[MACE-MPA-0 (machine-learned potential)] kyanite (Al2SiO5): formation energy = -3.09 eV/atom [experiment: formation enthalpy = -2594.2 kJ/mol (kyanite, 298 K, assessed for consistency with phase equilibria)]
[vdW-DF2] niobium monoxide, (110) slab, around 10 Å in thickness: density of states within about 0.2 eV of the Fermi level = 0.630 states/eV per atom
[HSE06 hybrid DFT] In6AlN7 (No. 160), Sn_Al, on 1 of 4 sublattice sites: calculated widest gap near the Fermi level = 0.332 eV, calculated gap between filled and empty levels = 0.000 eV
[HSEsol] Sn2Ge3S2Se3(010) slab (No. 8), 4.0-Å-thick slab: calculated band gap = 1.63 eV
[DFT-LDA] Cr3Si-type Mo3Al, Zr_Al, on 1 of 8 sublattice sites (remark: doubtful: it includes the strain energy of another functional's geometry): substitution energy = 1.93 eV
[r2SCAN meta-GGA] Gd2S3-type Y2O3 (Pnma), (001) surface, 19.2 Å film: ionization potential = 4.10 eV
[SevenNet-l3i5 (machine-learned potential)] Sc2TiSnN (P4/mmm): shear modulus (Hill average) = 62.84 GPa, Young's modulus (Hill average) = 157.4 GPa, elastic constant C11 = 206.2 GPa, elastic constant C12 = 40.62 GPa, elastic constant C13 = 56.43 GPa, elastic constant C33 = 238.8 GPa
[DFT (PBEsol)] Y4O (No. 221): density of states within about 0.4 eV of the Fermi level = 1.095 states/eV per atom
[r2SCAN meta-GGA] LaIrSiN (No. 129), Sb_Ir, on 1 of 8 sublattice sites: density of states within about 0.4 eV of the Fermi level = 0.304 states/eV per atom
[HSE12] zinc nitride (No. 206): calculated widest gap near the Fermi level = 1.283 eV, calculated gap between filled and empty levels = 1.283 eV [experiment: Zn3N2 (Ia-3): optical gap = 1.52 eV (film, direct transition assumed, optical absorption)]
[HSE06 hybrid DFT] In2GaAsSb2 (I-4m2), (100) surface, 8.8 Å film: electron affinity = 3.72 eV
[PET-OMAD-S (machine-learned potential)] MgPbSnSe3 (No. 156): volume = 25.0 Å³/atom
[DFT (PBEsol)] HfFeB4 (No. 65), C_i⁰, simulation box of 24 atoms: density of states within about 0.4 eV of the Fermi level = 0.361 states/eV per atom
[HSE06 hybrid DFT] Ba2Mg3Al (No. 166), V_Mg⁰, simulation box of 24 atoms: density of states within about 0.4 eV of the Fermi level = 0.656 states/eV per atom
[r2SCAN meta-GGA] Nb2MoZn (No. 123), Ti_Nb, on 1 of 16 sublattice sites: lattice constant a = 3.276 Å, lattice constant c = 6.089 Å, mean distance from the doped site to its 14 nearest neighbours = 2.942 Å, change in volume per atom = -0.346 %
[optPBE-vdW] fcc copper: density of states within about 0.4 eV of the Fermi level = 0.304 states/eV per atom